low cristobalite (silica), (0 0 1)-oriented surface, film 8.8 angstroms in thickness by HSE06 -> electron affinity 3.91 eV [experiment: SiO2 (phase not stated): electron affinity = 0.9 eV]
tetragonal magnesium zinc telluride MgZnTe2 in P-4m2, chlorine incorporated on the tellurium sublattice, on 1 of 16 sublattice sites by GGA-PBEsol -> calculated widest gap near the Fermi level 1.379 eV, calculated gap between filled and empty levels 0.000 eV
triclinic zinc cadmium tungsten nitride Zn5CdW2N8 in P1 by HSE06@PBE -> calculated band gap 3.45 eV
Sr3In6PbAs5 in P31m, close pair by LDA -> largest spin moment on one atom 0.000 μB
hexagonal cesium(0001) surface in P6_3/mmc, film 13.2 angstroms in thickness by r²SCAN+D3(BJ) -> calculated band gap 0.00 eV [experiment: bulk Cs (phase not stated): band gap = 0 eV (metallic, no gap)]
rock-salt niobium carbide(0 0 1) surface in Fm-3m, film 6.7 angstroms in thickness by GGA-PBEsol (remark: doubtful: it includes the strain energy of another functional's geometry) -> surface energy 1.81 J/m² [experiment: NbC (Fm-3m): mean surface energy = 2.35 J/m²]
orthorhombic cobalt nickel silicide CoNiSi(1 0 0) surface in Pnma, film 9.8 angstroms in thickness by GGA-PBEsol -> density of states within about 0.2 eV of the Fermi level 0.953 states/eV per atom
Al3PAs2 in C222, neutral Li interstitial, 24-atom cell, from the pure elements by GGA-PBE -> defect formation energy 0.45 eV
rhombohedral beryllium tin arsenide BeSnAs2(11-20) surface in R3m, film 3.9 angstroms in thickness by LDA -> mean distance to the nearest neighbour 2.275 Å, distance between the film's outermost nuclei 2.452 Å, shortest distance between two atoms 2.168 Å
Ag2PbSnSe4 in C2 by SevenNet-l3i5 (machine-learned potential) -> volume 31.4 Å³ per atom
trigonal magnesium cadmium zinc telluride MgCdZnTe3 in P3m1, bismuth incorporated on the tellurium sublattice (next to 4 Cd), on 1 of 18 sublattice sites by r²SCAN+D3(BJ) (remark: doubtful: the moment doesn't fit the electron count, so bands are partly filled on this k-mesh) -> calculated widest gap near the Fermi level 0.964 eV, calculated gap between filled and empty levels 0.000 eV
trigonal gallium aluminum arsenide GaAlAs2(11-20) surface in P3m1, film 4.0 angstroms in thickness by HSE06@PBE -> electron affinity 3.44 eV
BaSrTiPbO6 in Cm by revPBE -> volume 14.5 Å³ per atom
tetragonal KAu4Sn2 intermetallic in I4/mcm, sodium incorporated on the potassium sublattice, on 1 of 4 sublattice sites by r²SCAN+rVV10 (remark: doubtful: it includes the strain energy of another functional's geometry) -> substitution energy 0.36 eV
elpasolite Na2LiAlH6, lead incorporated on the lithium sublattice, on 1 of 4 sublattice sites by r²SCAN -> lattice constant a 7.598 Å, mean distance from the doped site to its 6 nearest neighbours 2.136 Å, change in volume per atom 14.42 %
monoclinic Ga2Al2As3P in Pm, silicon incorporated on the arsenic sublattice (site 3 of 3), Si doping level: 16.7% by GGA-PBEsol -> lattice constant a 6.590 Å, lattice constant b 3.935 Å, lattice constant c 6.813 Å, mean distance from the doped site to its 4 nearest neighbours 2.414 Å, change in volume per atom -0.262 %